| Formula | Symmetry | System | Method | Remark | Result |
|---|---|---|---|---|---|
| TiMg | Pm-3m, #221 | - | DFT-r2SCAN | - | compression modulus 74 GPa |
| cubic BaTiO3 | - | +2% strain along [111], no Poisson relaxation | DFT-PBE | doubtful | hole effective mass (harmonic mean over directions) 1.176 m0 |
| alpha-Ga2O3 | R-3c, #167 | biaxially strained by -1% in the (0001) plane | GFN1-xTB (tight binding) | - | lowest zone-center optical phonon frequency (negative if imaginary) 81.30 cm-1 |
| ScHfCu2 | P4/mmm, #123 | - | MACE-MPA-0 (machine-learned potential) | - | V/N 17.1 Å3/atom |
| GeSi2O6 | C2, #5 | - | DFT-PBEsol | - | static εr 5.2 |
| InGaAl2Sb4 | Pmm2, #25 | - | DFT-PBE | doubtful: it includes the strain energy of another functional's geometry | formation enthalpy -0.15 eV per atom |
| InGa2As3 | I-4m2, #119 | biaxially strained by +0.8% in the (001) plane | DFT-PBEsol | - | out-of-plane strain ε⊥ for the (001) orientation -0.774 % |
| TlPbI2Br | P4/mmm, #123 | pressurized to 3 GPa | DFT-PBEsol | - | a-axis lattice constant 5.969 Å; cell length c 5.557 Å; ρ 6.250 g/cc; mean nearest-neighbor separation 3.121 Å; shortest I nearest-neighbour distance 2.985 Å; maximum first-shell I–neighbour separation r_max 2.985 Å |
| CsCdBr3 | P63/mmc, #194 | -0.5% [0001] uniaxial strain | DFT-PBEsol | without LO-TO splitting | ω_max(Γ) 182 cm-1 |
| KGaSSe | - | two-dimensional (2D) nanosheet | WC | - | density of states within about 0.2 eV of the Fermi energy 1.401 states/eV per atom |
| MoRu2Al | Fm-3m, #225 | - | PW91 | - | density of states within about 0.2 eV of the Fermi energy 0.964 states/eV per atom; average band velocity magnitude at EF 2.401 10⁵ m/s |
| HfSi5N8 | Pm | - | HSE06@PBE | - | calculated E_gap 4.36 eV |